DFT results

LAK on r²SCAN geometries run on amorphous InGaZnO4 of low density (5.24 g/cm³), O atom (bonded to 1 In, 1 Ga and 1 Zn; 3.02 Å from the defect) at an O vacancy holding one H (charge -1; as H on metal; the missing O was bonded to 1 Ga and 2 Zn; nearest metals Zn at 1.6 Å, Ga at 1.7 Å, Zn at 2.1 Å, Zn at 2.8 Å and Zn at 3.7 Å) (remark: such values missed their lab check; a learned potential made the glass; it may ionize in a larger cell; metals trap two of the electrons, and in HSE06 such forms are almost never as stable as charge +1) finished: oxygen-17 quadrupolar coupling C_Q = 4.92 MHz